First-principles data

| Compound | Space group | Functional | Result |
|---|---|---|---|
| C10H12N4O | P2/c, #13 | r²SCAN+rVV10 | ΔE(VB1–VB2) 0.25 eV |
| MoCo3Al2 | P4/mmm, #123 | r2SCAN | orbital-resolved DOS at E_F for Mo 4d (eV⁻¹ per Mo atom) 0.62; orbital-resolved DOS at E_F for Co 3d (eV⁻¹ per Co atom) 0.37; orbital-resolved DOS at E_F for Al 3p (eV⁻¹ per Al atom) 0.092 |